Calculated properties

r²SCAN+rVV10 gives a surface Mo atom (bonded to 10 Mo, and to S of the adsorbate; level with the adsorbate-free surface's top heavy atom) beside intact adsorbed thiophene on pristine molybdenum (110) substrate (surface concentration Γ = 0.89 nm⁻²) (remark: at best metastable, as a reacted form is lower) a shortest bond length Mo-Mo of 2.68 Å, a longest bond length Mo-Mo of 3.21 Å and a bond length Mo-S (to the adsorbate) of 2.46 Å.